DFT results

Q: What does GGA-PBEsol give for CsBe2BO3F2 [R32]?
A: The formation energy is -2.89 eV per atom.

Task: estimate the AM05 result for KScSn2O6 [P4/mmm].
Answer: hole mass (harmonic mean over directions) 1.434 m_e

Task: estimate the GGA-PBE result for Ba2PbSn3O9 [P4/mmm] (at p = 2.5 GPa).
Answer: volume 14.2 Å³ per atom

Task: estimate the GGA-PBEsol result for Ga2ScN3 [P3m1] (cell parameters taken from Ga2AlN3).
Answer: lowest optical phonon at the zone centre (negative if imaginary) 75.26 cm⁻¹ and mean electronic relative permittivity 6.252